DFT results

DFT (r2SCAN) predicts that a Ni₃Pt₂Co₂(112̄0) slab [No. 166] (3.9 Å film) (remark: doubtful) has a net magnetic moment of 1.06 μB/atom.

optPBE-vdW predicts that a Co₃W(100) slab [No. 139] (8.9 Å film) has a net magnetic moment of 0.30 μB/atom.